Calculated properties

According to r²SCAN on r²SCAN+rVV10 geometries, the reaction Si-O + H2O → Si-OH + H-O of one molecule with one Si-O bond in fluorosilicate glass (SiOF) with 7% F (modelled as Si36F8O68) (at one 1.62 Å bond picked as typical, with the attacked Si bonded to 4 O, and the leaving O to 2 Si at an angle of 135° to the bond) (remark: barely checked against measurements; the glass is a bond-switching model; probably about 0.2 eV too low, to judge by coupled cluster on molecules) has a transition-state energy (relative to the free gas and the empty glass) of 1.47 eV and an activation barrier (from the molecule's lowest state beside the bond) of 1.76 eV. At the scalar-relativistic r²SCAN level, an isolated neutral Cl–Cu atom pair (lowest-energy spin-unrestricted solution found) shows an expectation value of S² (1.8 Å apart) of 0.00. At the DD-PBE0 on HSE06 geometries level, P on the N site in β-silicon nitride (charge +1, spin 1/2, on the N site with 3 Si at a mean 1.73 Å, about C3h symmetry, nucleus: Si with 4 N at 1.73 to 1.76 Å, 3.38 Å from the atom with the most spin, mean of 6 alike) (remark: this charge is never the stable one; the isotropic part lacks core polarization) shows an isotropic ²⁹Si hyperfine coupling a of 2.80 MHz and an axial ²⁹Si hyperfine coupling b (A∥ = a + 2b) of -0.51 MHz. At the r²SCAN level, the migration of a substitutional Pt impurity atom into a neighboring V_Ru in Ru (ruthenium) (No. 194) (jump vector (0.33, 0.67, 0.5) in fractional coordinates, jump length 2.64 Å) (remark: not checked against measurements) shows an energy barrier of 2.30 eV. According to r²SCAN+rVV10, Ge on the Se site in 2H-molybdenum diselenide (No. 194) has a unpaired electrons (charge 0) of 0.0, a unpaired electrons (charge -1) of 1, a unpaired electrons (charge -2) of 0.0 and a local moment on the Ge atom (charge -1, in its PAW sphere) of 0.25 μB. According to r²SCAN+rVV10, a lone Si atom on a substrate-free monolayer of hexagonal BN with one vacant N site (the relaxed defect's two sides differ, and one is called the upper, where it lands from above) has a harmonic wavenumber of the guest with the sheet held still (highest mode) of 461 cm-1, a harmonic wavenumber of the guest with the sheet held still (2nd highest mode) of 461 cm-1 and a harmonic wavenumber of the guest with the sheet held still (3rd highest mode) of 361 cm-1. According to ωB97M-V//ωB97X-D3(BJ), gaseous TaF5(AsH3) (name: (arsine)pentafluorotantalum) has a Ta 5d share of the extra electron's orbital in the relaxed anion of 64 %, a F 2p share of the extra electron's orbital in the relaxed anion of 18 %, a H 1s share of the extra electron's orbital in the relaxed anion of 6 %, a share of the extra electron's orbital in the relaxed anion that lies outside the free atoms' occupied shells of 10 % and a root-mean-square radius of the extra electron's orbital in the relaxed anion of 1.7 Å. According to r²SCAN on HSE06 geometries, Fe on Ti's site in anatase TiO2 (I41/amd) (charge +1, spin 3/2, about D2d symmetry, nucleus: O with 3 Ti at 1.93 to 1.97 Å, 4.24 Å from the atom with the most spin, mean of 8 alike) (remark: a lower, rearranged state exists) has a quadrupole coupling eQVzz/h of ¹⁷O of -0.99 MHz and a net spin on the atom (in its Voronoi cell) of 0.003 electrons. At the r²SCAN+rVV10 level, the reaction Cl* + H* → HCl(g) (recombinative desorption) at the two atoms of one dimer (Ge-Cl and Ge-H) on otherwise clean Ge(001)-2×1 under +1.5% in-plane strain (2.64 nm² slab cell) shows a Cl-H distance at the transition state (a bond that the reaction forms) of 1.38 Å, a Ge-H distance at the transition state (a bond that the reaction breaks) of 2.15 Å, a Ge-Cl distance at the transition state (a bond that the reaction breaks) of 2.69 Å and a lower bound on the transition state's imaginary frequency of 41 cm-1. According to scalar-relativistic ωB97M-V, an isolated neutral In–Tl atom pair (lowest-energy spin-unrestricted solution found) (remark: unlike r2SCAN's) has a net number of unpaired spins (0.4 Å apart) of 0.00. At the B3LYP-D4/C-PCM level, the first transition state in the aqueous cleavage of the Si-O bond of Si(OH)3-OH by H2PO4⁻ (3 further explicit waters, etchant at 1 mol/L, associative path; at this point: Si-O forms and H transfer) shows a Si-O distance (bond to the leaving group) of 1.735 Å, a magnitude of the imaginary frequency of 691 cm-1, a Si-O distance (forming bond) of 1.909 Å and an angle between the forming bond and the bond to the leaving group of 86 degrees. At the r²SCAN level, InGaZnO4 (R3m) with F on 6.25% of the O sites (3.1×10²¹ cm⁻³) (crystal with Ga and Zn in separate layers, periodic array of neutral dopants, site beside 1 Ga and 3 Zn, at the undoped r2SCAN lattice, site symmetry 3m, no spin-orbit coupling) (remark: not checked against measurements; another form is close in energy, and other methods may prefer it) shows a band velocity relative to the undoped band's (corrected for the array's band folding, at the Fermi surface) of 1, a spectral weight kept by the unfolded band (at the Fermi surface) of 97 %, a share of the band on F (at the Fermi surface) of 1.4 % and a share of the band on the replaced atom before doping (at the Fermi surface) of 2.6 %. According to ωB97M-V/C-PCM//B3LYP-D4, the aqueous cleavage of the Si-O bond of Si(CH2SiH3)(OH)2-OSiH3 (a cluster model of a low-k film or a silane's monolayer) by acid hydrolysis with H3O⁺ (associative pathway, 3 additional explicit waters, etchant concentration 1 mol/L) (remark: this method missed its lab check; the change with temperature is unreliable; probably too high, as the hydronium must stay beside the bond) has a log10 of the Eyring rate per bond in s⁻¹ (80 °C, 1 mol/L of etchant) of -3.5 and a log10 of the Eyring rate per bond in s⁻¹ (160 °C, 1 mol/L of etchant) of -2.3. According to scalar-relativistic r²SCAN, a free pair of neutral argon atoms (ΔE = E_pair − ΣE_atom, lowest electronic state identified) (remark: this method missed its lab check on noble gases' repulsion below 80 eV) has an interaction energy (1 Å apart) of 94.68 eV, an interaction energy (1.1 Å apart) of 64.84 eV, an interaction energy (1.2 Å apart) of 46.71 eV, an interaction energy (1.3 Å apart) of 35.37 eV, an interaction energy (1.4 Å apart) of 27.29 eV and an interaction energy (1.5 Å apart) of 20.63 eV. At the r²SCAN+rVV10 level, MoF6 on Ir(111) with one fcc-hollow O per four surface Ir atoms in a (2×2) arrangement (0.98 intact molecules per nm²) (remark: not checked against measurements; partly dissociated, with a bond stretched by over 18%; a bond of the surface opens) shows an adsorption energy (negative if bound) of -1.29 eV. At the rev-vdW-DF2 level, one H atom filling a single Ni vacancy 4.2 Å beneath the Al/Ni-terminated (110) facet of NiAl (H sits at the side of the vacancy, whose formation is included) shows a height of H above the clean surface's top atoms of -3.28 Å, a displacement of H from the lattice site of 1.25 Å, a distance from H to the nearest Ni of 1.56 Å, a Bader charge of H of -0.63 e and a largest displacement of a host atom of 0.07 Å. According to PBE0-D3(BJ)//ωB97X-D3(BJ), the gas-phase dissociative ionization e⁻ + InMe2(AsH3) → InMe2⁺ + AsH3 + 2 e⁻ (remark: not checked against measurements) has a thermochemical threshold energy at 0 K of 6.02 eV. According to r²SCAN ΔSCF on r²SCAN+rVV10 geometries, a C atom (bonded to H and 2 C; one of 4 alike) of intact adsorbed MgCp2 on amorphous SiO2 with 4.1 OH per nm² (coverage 0.69 per nm²) (remark: not checked against measurements; one small patch, and a learned potential made the glass; the surface is metastable, as it has a lower form; partly dissociated, with a bond stretched by over 18%) has a core-level C 1s binding-energy shift (relative to C bonded to H, 2 C and Mg in gaseous MgCp2) of -1.25 eV, an initial-state part of the C 1s shift (relative to C bonded to H, 2 C and Mg in gaseous MgCp2) of -0.57 eV and a final-state (screening) part of the C 1s shift (relative to C bonded to H, 2 C and Mg in gaseous MgCp2) of -0.68 eV. According to r²SCAN, Te on the O site in monoclinic zirconia (O site with 3 Zr ligands, mean bond length 2.09 Å, net spin moment 1 μB when the charge is +1 and 0 μB when it is 0) (remark: it has rearranged away from the named sites; one charge is never the lowest (negative U); the host also self-traps holes; such barriers missed their lab check, and real ones can be far lower) has a Marcus capture barrier (hole capture at charge 0) of 0.28 eV. According to r²SCAN+rVV10, the reaction F* + BuSH → SBu* + HF (BuSH = butanethiol) on TiN(111) surface with 1 ML of F at the lattice positions of the next N layer (lateral cell area: 0.93 nm²) (remark: not checked against measurements) has a reaction energy (from the separated reactants to the adsorbed products) of -0.36 eV, a reaction energy (from the separated reactants to the separated products) of -0.01 eV and a desorption energy of the gaseous product of 0.35 eV. According to r²SCAN ΔSCF, an interstitial H atom paired with As on the Si site in 4H-silicon carbide (4H polytype, charge 0, on the Si site with 4 C at 1.88 to 1.89 Å, atom: As with 1 H at 1.89 Å and 4 C at 1.93 to 1.96 Å, part of the defect) (remark: such values missed their lab check) has a core-level As 3d binding-energy shift (relative to As on Si's site at charge +1) of -0.69 eV, an initial-state part of the As 3d shift (relative to As on Si's site at charge +1) of -0.60 eV and a final-state (screening) part of the As 3d shift (relative to As on Si's site at charge +1) of -0.09 eV. At the ωB97X-D3(BJ) level, gaseous ZnMe(StBu)⁺ (doublet, cation of: (tert-butanethiolato)(methyl)zinc) shows a Hirshfeld charge on the Zn atom of 0.56 e, a Hirshfeld charge on the methyl ligand of -0.09 e, a Hirshfeld charge on the tert-butanethiolato ligand of 0.53 e, a Hirshfeld spin population on the Zn atom of 0.04, a Hirshfeld spin population on the methyl ligand of 0.00 and a Hirshfeld spin population on the tert-butanethiolato ligand of 0.97. At the r²SCAN level, an O atom (bonded to 1 In, 1 Ga and 1 Zn; to 1 In and 2 Ga without the defect; 2.32 Å from the defect) at an O vacancy (charge +2; the missing O was bonded to 2 In, 1 Ga and 1 Zn; nearest metals Zn at 2.1 Å, In at 2.5 Å, In at 2.5 Å, Ga at 2.7 Å and In at 3.5 Å) in amorphous phase of In-Ga-Zn-O with 3:1:1 cation stoichiometry (remark: such values missed their lab check; a learned potential made the glass; includes a lasting rearrangement of the glass) shows a quadrupole coupling C_Q of ¹⁷O of 4.74 MHz and a field-gradient asymmetry η of 0.76. According to optB88-vdW//rev-vdW-DF2, Rh(cyclo[CCHCHCHCH]) adsorbed on Al/Rh-terminated RhAl(110) (remark: the same calculation in rev-vdW-DF2 missed its lab check) has a formation energy (against Rh(s), CH4(g) and H2(g)) of 6.28 eV. According to r²SCAN+rVV10 with PBEsol's Born charges and ε∞, a (111) superlattice composed of the perovskites SrTiO3 and LaAlO3 (2 and 2 cation planes in turn, stress-free, space group R3, pseudocubic axes a ≤ b ≤ c, single domain at 0 K and fixed strain) (remark: this method missed its lab check; functionals give different space groups; the cell is polar, so this may be a frozen ferroelectric's response; omits the quantum motion that keeps real SrTiO3 non-polar) has a lowest principal static permittivity of 41.3, a middle principal static permittivity of 41.6 and a highest principal static permittivity of 41.9. According to HSE06 on r²SCAN geometries, the metal atom (of those within 4 Å) whose 1s level changes most at an O vacancy (charge +2) in amorphous oxide of In and Ga in the atomic ratio 1:2 (remark: such values missed their lab check; a learned potential made the glass; some sites include a lasting rearrangement of the glass) has a size of the quadrupole coupling C_Q of ⁷¹Ga (mean over 6 sites where that is Ga) of 29.0 MHz, a size of the quadrupole coupling C_Q of ⁷¹Ga (lowest of 6 sites where that is Ga) of 11.5 MHz, a size of the quadrupole coupling C_Q of ⁷¹Ga (highest of 6 sites where that is Ga) of 63.6 MHz and a scatter (1σ) of the size of the quadrupole coupling C_Q of ⁷¹Ga (over 6 sites where that is Ga) of 18.3 MHz. At the r²SCAN+rVV10//PBE0-D3(BJ) level, the gas-phase reaction Cu(hfac)(cod) → Cu(cod) + hfac (cod: 1,5-cyclooctadiene, hfac: hexafluoroacetylacetonate) (remark: not checked against measurements) shows a reaction enthalpy at 298 K of 512.9 kJ/mol. At the ωB97X-D3(BJ) level, gas-phase silyl group transfer between TiBr4 and Si2Cl6 producing Ti(SiCl3)Br3 and SiBrCl3 shows an activation entropy at 298 K and 1 bar (from separated reactants, singlet path) of -192.8 J/(mol K) and a zero-point contribution to the activation enthalpy (from separated reactants, singlet path) of 1.2 kJ/mol. At the r²SCAN+rVV10 level, AlCl3/Mo(110), clean surface (0.89 intact molecules per nm²) (remark: at best metastable, as a reacted form is lower in r2SCAN+rVV10) shows a shortest bond from adsorbate Al to surface Mo of 2.60 Å, a shortest bond from adsorbate Cl to surface Mo of 2.56 Å and a largest change in Al-Cl bond length on adsorption of 0.344 Å. At the r²SCAN + spin-orbit coupling + Boltzmann transport with a constant relaxation time level, TaH2 (tantalum dihydride) (No. 225) (cell and coordinates from the r²SCAN meta-GGA) (remark: the same calculation in r2SCAN missed its lab check on Hall coefficients for a constant mean free path) shows an ordinary weak-field Hall coefficient at 295 K (negative if electron-like) of -1.81 ×10⁻¹⁰ m³/C. According to r²SCAN + a Boltzmann size-effect model, D022 vanadium trialuminide ((111) surface orientation, in-plane transport direction orthogonal to [1-10], no grain boundaries, purely diffuse surface scattering, D0_22-ordered tetragonal phase) (remark: not checked against measurements; its bulk resistivity comes from a calculation that missed its lab check) has a square-wire resistivity at 295 K (5 nm wide) of 158 μΩ cm, a square-wire resistivity at 295 K (10 nm wide) of 102 μΩ cm and a square-wire resistivity at 295 K (20 nm wide) of 69.5 μΩ cm. At the RPBE on r²SCAN geometries level, dissolved Ti in W2C (P-31m) (rich limits set by the pure elements or spontaneous vacancies, ignoring other compounds) (remark: the same calculation in r2SCAN missed its lab check) shows an equilibrium activation energy of diffusion by W vacancies, from its most stable site (W-rich) of 4.37 eV and an equilibrium activation energy of diffusion by W vacancies, from its most stable site (C-rich) of 4.32 eV.